DFT results

According to r2SCAN+rVV10, a substrate-free ZrO₂ film with a thickness of 8 cation layers, cut parallel to the (110) plane of the polar Pca21 crystal (bulk P along [001], 1 surface oxygen per face per 37 Å² cell replaced, each by 2 fluorine atoms) (remark: not checked against measurements) has a surface energy per unit area (mean of both faces, relative to the crystal and free HF and H2O at 0 K) of 0.51 J/m^2, a relative energy ΔE with the bulk m-phase (P21/c) and isolated HF and H₂O at 0 K as reference states of 183.1 meV per cation, an energy of the uncleaved crystal above the bulk monoclinic phase (space group P21/c) of 34.8 meV per cation, a reaction energy relative to the bare film per O replaced by 2 F, consuming HF and releasing H₂O (negative if favorable) of -3.186 eV, an absolute electrostatic potential energy difference between the vacuum regions on either side of the slab of 0.00 eV and an IE shift vs. bare film (from bulk Ev, avg. of both faces) of 2.11 eV. At the LDA on r2SCAN+rVV10 geometries level, a free-standing (100) slab of nonpolar orthorhombic (Pbcn) HfO₂ with 6 cation layers (Miller indices referred to a 4.9 × 5.7 × 5.2 Å cell, clean surface) (remark: not checked against measurements) shows a surface energy per unit area (mean of both faces) of 2.12 J/m^2, an E − E(bulk monoclinic P21/c) of 841.7 meV per cation, an energy of the uncleaved crystal above the bulk monoclinic phase (space group P21/c) of 184.9 meV per cation and an absolute electrostatic potential energy difference between the vacuum regions on either side of the slab of 0.00 eV.